First-principles data

| crystal | symmetry | system | experiment | theory | remark | magnetic moment [μB/atom] |
|---|---|---|---|---|---|---|
| NbVO4 | Cmmm | +2.25% [001] uniaxial strain, lateral dimensions fixed | - | WC | - | 0.33 |
| Sr3Ni2Ge4O14 | C2 | - | - | PBE+U | - | 0.09 |
| MgMnO2 | I41/amd | - | - | PBE+U | - | 0.00 |
| VMoO5 | P4/n | - | - | r2SCAN | - | 0.00 |
| AuCrTe2 | P-3m1 | - | - | vdW-DF-cx | - | 0.79 |
| In2VCS | P-6m2 | - | - | LDA | - | 0.00 |
| MnMoGe2 | P2_1 | ε_biax = -1% in the (001) plane | - | PBE | - | 0.62 |
| Mg7Ti | P-6m2 | ε_biax = -0.75% in the (0001) plane | - | PBE | - | 0.18 |
| CrPCl | P-6m2 | under 2 GPa pressure | - | LDA | - | 0.73 |
| GdRh6Si4 | P-6m2 | - | - | PBE+U | - | 0.65 |
| CrFeBi2 | P-3m1 | - | - | PBEsol | - | 1.14 |
| CoFe2Pt | P4/mmm | - | - | PBEsol | not the ground state | 0.00 |
| V2S3Te | Imm2 | - | - | LDA | - | 0.00 |
| MgMnRu3O8 | P6_3mc | - | - | PBE+U | - | 0.00 |
| YV4Mn3O12 | C2/m | - | - | PBE+U | - | 0.10 |
| FeCl3 | Pm-3m | at 2 GPa | - | PBE | - | 0.00 |
| K6IrCrF12 | R-3m | - | - | rSCAN | - | 0.15 |
| Na4Cr4PAs3 | Pmm2 | - | - | LDA | - | 0.73 |
| Sr2TiRuO6 | P4/mmm | - | - | AM05 | - | 0.04 |
| MnZr2Al | Fm-3m | - | - | PW91 | - | 0.00 |
| CsCuCl3 | P63/mmc | - | - | PBEsol | doubtful | 0.20 |
| Fe3Co2Ni | Cmmm | ε_[010] = -0.5%, uniaxial | - | PBE | - | 2.05 |
| Co | Im-3m | - | saturation moment per atom 1.41 μB (bcc) | revPBE | - | 1.78 |
| TiCo2Ni | P4/mmm | - | - | optB88-vdW | - | 0.36 |
| TiCo3Al2 | P-3m1 | - | - | PBEsol | - | 0.15 |
| ErNbMo2 | P2/m | - | - | PBEsol | - | 0.68 |
| VS2 | - | sheet, lattice parameters set to NbS2 values | - | PBE | - | 0.32 |
| Fe2CoNi | P4/mmm | +0.5% uniaxial strain along [001] | - | PBEsol | - | 1.93 |
| Cr2B2C | Cmcm | - | - | PBE | - | 0.00 |
| Nb3Cr2In4 | P63/mcm | - | - | PBE | - | 0.00 |
| Ge2MoCrTe6 | - | sheet | - | LDA | - | 0.58 |
| SrTi2ZrO6 | R32 | - | - | HSE06 | - | 0.20 |